First-principles data

[rev-vdW-DF2] CH₂CCHC/Rh(100) adsorption system: shortest C-Rh distance (adsorbate C, surface Rh) = 2.00 Å, shortest H-Rh distance (adsorbate H, surface Rh) = 2.02 Å, longest carbon-carbon bond length in the adsorbate = 1.45 Å, max. C-H bond length (adsorbate) = 1.14 Å